DFT results

[In(H₂PO₄)₃(H₂O)₃] species in an aqueous medium, octahedral, singlet, ligand bound by 3 phosphoryl O, protonated at phosphoryl O ×6; ligand, in any protonation state: phosphate by ωB97M-V/SMD//B3LYP-D4 with no outer waters → lowest Wiberg bond order from In to the ligand's phosphoryl O 0.39, highest Wiberg bond order from In to the ligand's phosphoryl O 0.41, lowest Wiberg bond order from In to water 0.28, highest Wiberg bond order from In to water 0.31